DFT results

LAK on r2SCAN geometries gives a Ga atom (bonded to 4 O; 3.72 Å from the defect) at an O vacancy holding one H (charge -1; as H on metal; the missing O was bonded to 1 In, 1 Ga and 1 Zn; nearest metals In at 2.0 Å, Zn at 2.0 Å, Ga at 2.0 Å, Ga at 3.0 Å and Zn at 3.7 Å) in amorphous InGaZnO4 of low density (4.75 g/cm³) (remark: such values missed their lab check; a learned potential made the glass; it may ionize in a larger cell; metals trap two of the electrons, and in HSE06 such forms are almost never as stable as charge +1) a C_Q(⁷¹Ga) of -13.7 MHz.